{"formula": "PdFe", "sg": "R-3m, #166", "xc": "RPA@PBEsol", "remark": "doubtful: it includes the strain energy of another functional's geometry", "E_form [eV/atom]": -0.11}
{"formula": "Pb3Zn4S5Se2", "sg": "R3m", "xc": "WC", "remark": "doubtful: it includes the strain energy of another functional's geometry", "E_form [eV/atom]": -0.58}
{"formula": "V2GaInO8", "sg": "P-1, #2", "xc": "DFT-PBEsol", "E_form [eV/atom]": -2.10}
{"formula": "Mo3NbTa2", "sg": "I4/mmm, #139", "case": "I4/mmm-type order, 56% pairs of dissimilar atoms", "xc": "PET-OMat-S (machine-learned potential)", "E_form [eV/atom]": -0.15}
{"formula": "BiIn2Ni2Co2Sb", "sg": "Pm, #6", "xc": "OFR2", "remark": "doubtful: it includes the strain energy of another functional's geometry", "E_form [eV/atom]": -0.02}
{"formula": "LaPtGa5", "sg": "P4/mmm", "xc": "LAK", "remark": "doubtful: it includes the strain energy of another functional's geometry", "E_form [eV/atom]": -0.59}
{"formula": "C5H5N3O", "sg": "P-1, #2", "xc": "rVV10", "E_form [eV/atom]": -0.22}
{"formula": "Pd2Pt2Ba2Sb3", "sg": "I-4m2, #119", "xc": "DFT-r2SCAN", "E_form [eV/atom]": -0.85}